Simulation summary

[HSE06 hybrid DFT] AlSiS3 [P-31m]: highest zone-center phonon frequency of the computed cell = 520.3 cm-1
[HSE06 hybrid DFT] AlCoMoW [F-43m]: lowest q = 0 optical phonon frequency ν_opt (minus sign if imaginary) = 169.5 cm-1
[WC] LaN [P63/mmc]: mean density of states in a window of roughly ±0.2 eV centred on E_F = 0.099 states/eV per atom
[HSE06+D3(BJ)] TaRbOI4 [C2]: theoretical E_g = 1.77 eV